Crystal  Symmetry  System  Functional  Result
Ca₄BiTeSBr  I-4m2  -  rev-vdW-DF2  heat of formation -1.7 eV/atom
rhombohedral LaAlO₃  -  uniaxial strain ε = -1.6% along [0001]  MS1  strain-induced change in total energy 3.519 meV atom⁻¹; uniaxial normal stress (compression negative) -6.178 GPa
YPdAuAg  I-4m2  -  PET-MAD-S 1.6 (machine-learned potential)  B0 100 GPa
WMnAl  I4mm  -  DFT-r2SCAN  density 10.96 g/cm3; avg. NN distance rNN 2.515 Å; lattice parameter a 2.964 Å; c lattice constant 9.163 Å; mean distance d_avg of the 13 nearest atoms from the W site 2.736 Å
YBiV₂O₈  I-4m2  -  DFT-HSE06  min. optical phonon freq. at Γ (imag. as negative) 82.85 cm^-1
CaHgCl₂  R-3m  -  PET-MAD-S 1.6 (machine-learned potential)  Voigt–Reuss–Hill shear modulus 3.72 GPa; Hill Young's modulus EH 9.31 GPa; elastic stiffness c11 27.56 GPa; elastic stiffness c12 5.65 GPa; elastic stiffness c13 1.59 GPa; elastic stiffness c33 4.29 GPa
HfSe  F-43m  -  SevenNet-l3i5 (machine-learned potential)  ΔE (vs. P-6m2 phase) 758.4 meV atom⁻¹
full-Heusler MnCo₂Ge  -  -  DFT-HSE06  average volume per atom 12 Å³ per atom
Hf₃Ge₃N₈  R-3m  -  DFT-r2SCAN  hole eff. mass (directional harmonic avg.) 0.716 mₑ; frequency of the highest optical mode at Γ in the computed cell 863.7 cm^-1; mixing energy relative to Ge₃N₄ and Hf₃N₄ in the Fd-3m structure 195.3 meV atom⁻¹
ordered LaRuSi₀.₇₅Ge₀.₂₅  I4mm  -  PET-OMAD-S (machine-learned potential)  Voigt–Reuss–Hill shear modulus 37.51 GPa; Hill Young's modulus EH 97.10 GPa; frequency of the highest optical mode at Γ in the computed cell 341.6 cm^-1; mixing energy relative to LaRuGe and LaRuSi in the P4/nmm structure -0.676 meV atom⁻¹; isotropic Poisson ratio (VRH) 0.294; polycrystalline P-wave velocity 4.190 km/s
TaV₂ Laves phase  Fd-3m  (111) biaxial strain, ε = -1.6%  PBEsol+DMFT  largest persistent d-electron local moment in the paramagnet 0.217 μ_B; instantaneous d-shell moment (maximum over sites) 1.872 μ_B; quasiparticle mass enhancement 1.174
ordered Mg₀.₅Zn₀.₅Se  I-42d  -  r2SCAN+D3(BJ)-ATM  mean electronic dielectric constant ε∞ 5.178; orientationally averaged refractive index in the long-wavelength limit 2.276; birefringence Δn (ne − no) 0.016